Calculated properties

At the r²SCAN level, substitutional zinc on an nickel site in a-Ni50Zr50 (average over sites) (remark: not checked against measurements; a learned potential made the glass; only 2 sites gave a value) shows a substitution energy (against bulk Zn and bulk Ni) of 0.63 eV.

According to a mean-field microkinetic model on rev-vdW-DF2 (worse than guessing on published processes), thermal ALD of MoSi2 on Si-terminated tetragonal MoSi2(112) using MoF5 and then Si2H6 (doses: 10 Pa for 2 s then 100 Pa for 10 s, with 5 s purges) (remark: this model missed its lab check; growth from the precursor alone may be false; saturation is unsure, as dense layers rebuild the surface; by-products leave only because the model's crowding weakens their binding; unlimited, CVD-like growth from an endless supply of gas, off the film's composition) has a net Si growth per cycle (200 °C) of 0.24 atoms/nm².

At the transition-state theory on HSE06-D3(BJ)//r²SCAN+rVV10 level, the reaction Zn-O-H* + GaMe3 → Zn-O-GaMe2* + CH4 (next cycle's ligand exchange; following O-H* + ZnMe2 → O-ZnMe* + CH4 and then O-ZnMe* + H2O → O-Zn(OH)* + CH4; the grafted Zn is bonded to one O and one OH of the surface) on (101) face of α-cristobalite (SiO2) bearing 4.9 single silanols (≡Si–OH) per square nanometre (1.63 nm² supercell) (remark: r2SCAN+rVV10 missed its lab check on barriers; a higher saddle may lie on the way; a lower path may exist) shows a log10 of the rate constant of crossing the barrier in s⁻¹ (from the adsorbed state, 400 °C) of 4.3.

According to r²SCAN, an In atom (bonded to 5 O; 2.74 Å from the defect) at an O vacancy (charge 0; the missing O was bonded to 3 In and 1 Zn; nearest metals Zn at 1.8 Å, In at 1.8 Å, In at 2.5 Å, In at 2.7 Å and Zn at 3.8 Å) in amorphous indium-zinc oxide (2:1 In:Zn) (remark: such values missed their lab check, which had only other elements; a learned potential made the glass; the sign means little, as η is near 1) has a quadrupole coupling C_Q of ¹¹⁵In of 291 MHz and a field-gradient asymmetry η of 0.97.

At the ωB97X-D3(BJ) level, the transition state of the gas-phase ligand exchange Ir(EtCp)(CO)2 + AlCl3 → IrCl(CO)2 + Al(EtCp)Cl2 (step 2 of 2 along the singlet reaction coordinate) shows a Al-C distance (bond that the reaction forms) of 2.00 Å and a Al-C Mayer bond order (bond that the reaction forms) of 1.06.

At the transition-state theory with Eckart tunneling on ωB97M-V//ωB97X-D3(BJ) level, the gas-phase protolysis SiH3N(CH3)2 + CH3SH → SiH3SCH3 + HN(CH3)2 (remark: this method missed its lab check on rates; part of the path wasn't followed, so the barrier may be higher) shows a log10 of the rate constant in cm³ molecule⁻¹ s⁻¹ (100 °C, high-pressure limit) of -24.1, a log10 of the rate constant in cm³ molecule⁻¹ s⁻¹ (200 °C, high-pressure limit) of -22.1, a log10 of the rate constant in cm³ molecule⁻¹ s⁻¹ (300 °C, high-pressure limit) of -20.8 and a log10 of the rate constant in cm³ molecule⁻¹ s⁻¹ (400 °C, high-pressure limit) of -19.8.

At the r²SCAN ΔSCF level, Sc on Si's site next to vanadium (V, which isn't a vacancy) on Si's site in 4H-SiC in P63mc (4H polytype, charge 0, on the Si site with 4 C at 1.88 to 1.89 Å and the Si site with 4 C at 1.89 to 1.90 Å, atom: Sc with 4 C at 2.10 to 2.15 Å, part of the defect) (remark: such values missed their lab check, which had only other elements) shows a core-level Sc 2p binding-energy shift (relative to Sc on Si's site at charge -1) of 0.66 eV, an initial-state part of the Sc 2p shift (relative to Sc on Si's site at charge -1) of 0.71 eV and a final-state (screening) part of the Sc 2p shift (relative to Sc on Si's site at charge -1) of -0.05 eV.

At the PBEsol level, diffusion of interstitial Fe in zircon-type ZrSiO4 (path: the lowest for long-range travel along one line, charge +3) (remark: not checked against measurements) shows a migration barrier of 0.24 eV and a migration volume (positive if pressure raises the barrier) of 0.9 Å³.

At the rev-vdW-DF2 level, an ordered monolayer of the amine C18H39N (R-NH2 → RNH2*, R = octadecyl) on bare Al(111) (4.15 molecules per nm², 2 per cell) (remark: this kind of calculation missed its lab check) shows a monolayer thickness (from the uncoated surface's top atom to the molecules', not counting H) of 19.1 Å.

At the RPBE//rev-vdW-DF2 level, SiH2I(ads) on CoSi(100) (Co/Si-terminated, precovered with Cp at 1.9 × 10¹⁴ cm⁻²) (surface cell area 1.56 nm²) (remark: the same calculation in rev-vdW-DF2 missed its lab check on clean surfaces) shows a formation energy (against SiH4(g), HI(g) and H2(g)) of -1.51 eV.

According to r²SCAN+rVV10, a bilayer of GaSe-type Ga2SSe (S-Ga-Ga-Se from the bottom) on HfS2 in AbC BaaB stacking (sites labeled bottom to top, uppercase for anions and lowercase for cations, strained to the same lattice parameter) (remark: not checked against measurements) has a computed band gap of 1.2 eV.

According to DD-PBE0, H interstitial defect in amorphous SnO2 (156-atom supercell, sample 3) (remark: a learned potential made the glass; the activation energy is too high, to judge by measurements on In-Ga-Zn oxides) has a long-range migration barrier from the deepest site (charge +1) of 1.21 eV.